crystal	space group	case	functional	remark	result
inverse perovskite InLa₃O	-	(110) surface, top layer half a plane of La, then LaInO	r²SCAN+rVV10	-	surface formation energy 1.29 J/m^2
ZnMgSeS	P3m1	vanadium at the Mg position	hybrid DFT (HSE06)	-	trap level E_t − E_v (+/0) 1.77 eV; trap depth E_c − E_t (+/0) 1.09 eV
Zn₂MgO₃	Imm2	interstitial H (Hᵢ)	hybrid DFT (HSE06)	-	trap level E_t − E_v (+/0) 3.14 eV; trap depth E_c − E_t (+/0) 0.06 eV
(GaₓY₁₋ₓ)₂Se₃ (x = 0.875)	Cc	randomly substituted solid solution	DFT (r2SCAN)	The cell didn't keep the structure that is given, since its atoms moved up to 1.1 Å from their sites, so its values are those of a distorted form	formation energy per atom -0.82 eV per atom
MgTeO4	P2/c	interstitial Te	r²SCAN with HSE06 band edges	-	unpaired-spin count for q = +4 0.00; unpaired-spin count for q = +3 1; unpaired-spin count for q = +2 0.00
NiHf₃Sb₇	Pnma	(101) surface, top layer Sb, then Sb and Sb	DFT (r2SCAN)	-	surface relaxation Δz of the outer Sb atoms (relative to the slab center, outward positive) -0.27 Å
Ca₅SeS₄	C2/m	interstitial H (Hᵢ), growth conditions giving the lowest defect formation energy	r²SCAN with HSE06 band edges	-	defect formation energy at mid-gap 1.91 eV
TaZnO₃F	P1̄	Co at the Zn position (Co_Zn)	r²SCAN with HSE06 band edges	further charges may be stable	unpaired-spin count for q = +3 4; unpaired-spin count for q = +2 3; unpaired-spin count for q = +1 4; unpaired-spin count for q = 0 3; unpaired-spin count for q = -1 2; unpaired-spin count for q = -2 1
W₂N	P6₃/mmc	dilute Si impurity	DFT (r2SCAN)	it replaces W; with a chemical potential of 0.0 eV for the replaced atom	heat of solution ΔH_sol from the pure element 1.09 eV
AlHg₂CuSe₄	I4̄	neutral missing Hg atom (v_Hg), Hg-rich chemical potential, lattice site 2c, frac. coords. [0, 0.5, 0.25]	r²SCAN+rVV10	-	E_form 0.96 eV
Ni₂SrAs₂	I4/mmm	(103) surface, top layer Ni, then As	DFT (r2SCAN)	-	surface formation energy 0.61 J/m^2
alpha-CaF₂	-	missing F atom neighboring La at the Ca position (v_F–La_Ca)	DFT (r2SCAN)	La_Ca–v_F(+2) is lower with its parts further apart	E_b for (La_Ca-v_F)²⁺ formed from La_Ca⁺ + v_F⁺ (positive = bound) -0.89 eV
Ag2Te3S	Cc	(001) surface, ending in Te over Te and S and, on the other side, ending in Ag over AgTe	r²SCAN+rVV10	-	averaged surface energy E_surf 0.46 J/m^2; isotropic part of the mean tensile surface stress 0.5 N/m
clathrate-II Na₂CsSi₁₇	-	(100) surface, top layer half a plane of Na, then 2 Si	DFT (r2SCAN)	-	vacuum work function 3.49 eV
zinc-blende GaAs	-	Sn at the Ga position neighboring O at the As position (Sn_Ga–O_As)	hybrid DFT (HSE06)	-	E_b for (O_As-Sn_Ga)²⁺ formed from O_As⁺ + Sn_Ga⁺ (positive = bound) -0.35 eV
α-quartz SiO2	P3221	C on O's site next to interstitial K	DFT (r2SCAN)	C_O–K_i(+3) may not be converged; C_O–K_i(+2) may not be converged; the host may rearrange around C_O–K_i(+3)	trap level E_t − E_v (3+/2+) -0.01 eV
Ba₃O	Cmme	(021) surface, top layer Ba, then Ba and Ba	r²SCAN+rVV10	-	vacuum work function 2.47 eV
Mg₆GeO₈	Fm3̄m	Al at the Ge position (Al_Ge)	r²SCAN with HSE06 band edges	further charges may be stable	luminescence band width at 300 K for capture of an electron by the defect with charge 0 0.80 eV
α-MoMnO₄	-	(110) surface, top layer O, then O and Mn₂O₄	r²SCAN+U	-	Mn magnetic moment (topmost sites, within atomic spheres) 4.13 μB
4H-SiC	-	missing C atom neighboring F at the C position (v_C–F_C)	DFT (r2SCAN)	at or just beyond a band edge in HSE06	trap level E_t − E_v (4+/3+) -0.36 eV
pyrope garnet Al₂Mg₃Si₃O₁₂	-	Mn at the Mg position (Mn_Mg)	r²SCAN with HSE06 band edges	Its formation energy is below zero at every Fermi level, so either the crystal takes up this defect in bulk, or a competing phase that would limit it isn't listed	unpaired-spin count for q = +2 3; unpaired-spin count for q = +1 4; unpaired-spin count for q = 0 5
TiP	P63/mmc	(10-11) surface, ending in half a plane of P over P and Ti	DFT (r2SCAN)	-	vacuum work function 4.66 eV
inverse spinel MgGa2O4	Imma	interstitial H	r²SCAN with HSE06 band edges	-	trap level E_t − E_v (+/-) 4.15 eV; trap depth E_c − E_t (+/-) 0.40 eV
HP-Bi₂O₃	-	(101̄0) surface, top layer O, then O and BiO, from the bulk band edges	DFT (r2SCAN)	-	ionization energy 5.17 eV